Calculated properties

formula	space group	case	method	remark	result
Pca2_1 HfO2 (010) slab in vacuum (6 cation layers)	-	polar axis c, 2×1 cell, bare, doped with 2 La for Hf and 1 O vacancy per 53 Å² cell, dopants in the outermost cation layer at the face with the higher vacuum level before doping	LDA on r2SCAN+rVV10 geometries	the same calculation in r2SCAN+rVV10 missed its lab check; includes a lasting rearrangement of the host; includes the doped film's leaving its phase with the dopants in the middle	La segregation energy with respect to the middle of the slab (negative values favour segregation) -0.377 eV per La
Al3Ru2	#139	V_Al–P complex, lowest-energy Al site, P coordinated by 5 Ru and 5 Al, vacancy formation energy included, P referenced to P2 gas and Al to the pure element	PBEsol on rescaled r2SCAN geometries	not checked against measurements	dissolution energy neglecting zero-point vibrations -1.58 eV; energy of solution corrected for zero-point vibrations using r2SCAN frequencies -1.55 eV
interstitial O near the a-HfO2/a-Al2O3 interface	-	distance to interface 1 = 1.7 Å, in a-Al2O3, local coordination 2 Al + 1 Hf at q = +2, 3 Al at q = -2	HSE06	one site in one model; the defect moves or rebonds away from this site; its depth differs with its charge; this method missed its lab check	ε(+1/0) − E_VBM, a-HfO2 1.12 eV; trap depth below the conduction band of amorphous HfO2, +1/0 transition 4.44 eV; ε(+1/0) − E_VBM, a-Al2O3 1.20 eV; trap depth below the conduction band of amorphous Al2O3, +1/0 transition 4.23 eV
amorphous GaZnO_x (Ga/Zn = 1/5)	-	O atom (bonded to 1 Ga and 2 Zn; to 1 Ga and 3 Zn without the defect; 3.67 Å from the defect) at interstitial H (charge +1; as a hydroxyl; nearest metals Zn at 2.4 Å, Zn at 2.4 Å, Zn at 2.5 Å, Zn at 2.6 Å and Zn at 2.8 Å)	r2SCAN	such values missed their lab check; a learned potential made the glass; includes a lasting rearrangement of the glass; the sign means little, as η is near 1	C_Q (e²qQ/h) of ¹⁷O -4.02 MHz; η (EFG) 0.97
amorphous InZnO_x (In/Zn = 1/5)	-	O atom (bonded to 1 In and 2 Zn; 3.71 Å from the defect) at an O vacancy holding one H (charge +1; as H on metal; the missing O was bonded to 4 Zn; nearest metals Zn at 1.9 Å, Zn at 1.9 Å, Zn at 2.1 Å, Zn at 2.6 Å and Zn at 3.2 Å)	LAK on r2SCAN geometries	such values missed their lab check; a learned potential made the glass	C_Q (e²qQ/h) of ¹⁷O -3.40 MHz
ZrSiO4	I41/amd	Pd on Zr's site, in the growth that favours it most, with chemical potentials relative to the elements of -0.08 eV for Pd and -9.29 eV for Zr	r2SCAN with HSE06 band edges	an unsure finite-size correction; not checked against measurements	E_f(q = -3, EF = E_VBM) 14.17 eV; E_f(q = -4, EF = E_VBM) 21.00 eV
In2O3 (cubic, Ia-3) with a substitutional S content of 9.5×10²⁰/cm³ (2.08% of O lattice sites)	-	neutral dopants in a periodic supercell, undoped r2SCAN lattice parameters, without SOC	LAK on r2SCAN geometries	not checked against measurements	host-band free-carrier density normalised to the dopant density 0.00
bare Cu(111) slab	-	F atom (bonded to Ga) of intact adsorbed GaF3, adsorbed at an areal density of 1.14/nm²	PBEsol ΔSCF on r2SCAN+rVV10 geometries	its lab check passed, but had no case like this	F 1s core-level binding energy (CLBE, Fermi-level reference, aligned to one measured peak) 683.20 eV
GaN(0001) with Cl:Ga(top) = 3:4	-	ligand transfer Cl* + Hacac → acac* + HCl, which hands acac to a top Ga atom (originally bonded to 3 N and 2 Cl), 1.05 nm^2 surface supercell	transition-state theory on HSE06-D3(BJ)//r2SCAN+rVV10	r2SCAN+rVV10 missed its lab check on barriers; a higher saddle may lie on the way; other bonds change too; the polar slab has an unscreened field	log10 of the first-order rate constant in s⁻¹ for reaction of the adsorbed reactant at 150 °C 2.0; log10 of the first-order rate constant in s⁻¹ for reaction of the adsorbed reactant at 250 °C 3.9; log10 of the first-order rate constant in s⁻¹ for reaction of the adsorbed reactant at 350 °C 5.3
a-InGaZnO (In:Ga:Zn = 1:4:1)	-	In atom (bonded to 5 O; 3.21 Å from the defect) at an O vacancy holding two H (charge +2; as one H on metal and a hydroxyl; the missing O was bonded to 3 Ga; nearest metals Ga at 1.5 Å, Zn at 2.9 Å, Ga at 3.0 Å, Ga at 3.0 Å and Ga at 3.0 Å)	HSE06 on r2SCAN geometries	such values missed their lab check, which had only other elements; a learned potential made the glass; includes a lasting rearrangement of the glass; the sign means little, as η is near 1	quadrupole coupling constant C_Q of ¹¹⁵In 256 MHz
initially bare TiN(100) surface with N replaced by 3 F (2.8 per nm²)	-	recoil ejection of F from the surface, individual trajectory of fluorine recoiling perpendicularly outward from 2.13 Å below the slab's highest atom, initial kinetic energy 7.93 eV, 4 F–Ti bonds to the surface, 0 K, 0.71 nm² cell	r2SCAN molecular dynamics	the fragment may still share charge with the slab where its flight was stopped	normal component of the F kinetic energy after 6.05 fs 7.60 eV; normal component of the F kinetic energy after 12.34 fs 6.69 eV; normal component of the F kinetic energy after 17.98 fs 5.55 eV; normal component of the F kinetic energy after 25.53 fs 4.18 eV; normal component of the F kinetic energy after 34.14 fs 3.15 eV; normal component of the F kinetic energy after 43.79 fs 2.44 eV
bare Rh(111)	-	band of the in-plane vibration of H bonded to three Rh (one mode per cell) at the reacting site before the step C5H5* + H* → CpH (earlier: CpH dissociates at a bond to H), 1.0 nm² cell	r2SCAN+rVV10	such values missed their lab check in r2SCAN+rVV10	ν̃_harm 768 cm^-1; harmonic vibrational frequency upon H-to-D isotopic substitution 544 cm^-1
otherwise clean InP(110) surface	-	reaction Cl* + H* → HCl(g) (recombinative desorption) at two top atoms that face each other across a trough (In-Cl and P-H), periodic surface cell, 1.47 nm²	transition-state theory on ωB97M-V//r2SCAN+rVV10	r2SCAN+rVV10 missed its lab check on barriers; the products lie above the transition state; the saddle may be that of another motion	log10[k(400 °C)/s⁻¹] 6.2; log10[k(550 °C)/s⁻¹] 7.6; log10[k(700 °C)/s⁻¹] 8.6
electron-impact dissociative ionization of gaseous Nb(tBu)Cl4 to NbCl4⁺ and neutral tBu, with 2 electrons leaving	-	-	ωB97M-V//ωB97X-D3(BJ)	not checked against measurements	thermochemical threshold Eth(0 K) 9.04 eV
adsorbed Si2H6 on Si-terminated TaSi2(10-12) carrying 7.9 pre-adsorbed Br per nm²	-	cell cross-section 1.53 nm^2	optB88-vdW//rev-vdW-DF2	the same calculation in rev-vdW-DF2 missed its lab check on clean surfaces; the surface itself rearranges; it may split as it lands; the layer has a lower arrangement that the search missed; may include a further rebuilding of the surface	adsorption energy E_ads (negative = bound) -0.40 eV
gaseous SCl	-	name: sulfur monochloride	G0W0@ωB97X-D3(BJ)//ωB97X-D3(BJ)	not checked against measurements	EB of occupied level 7 (numbered from the HOMO, degenerate levels grouped) 14.7 eV; EB of occupied level 8 (numbered from the HOMO, degenerate levels grouped) 15.1 eV; EB of occupied level 9 (numbered from the HOMO, degenerate levels grouped) 21.0 eV; EB of occupied level 10 (numbered from the HOMO, degenerate levels grouped) 22.0 eV; EB of occupied level 11 (numbered from the HOMO, degenerate levels grouped) 27.5 eV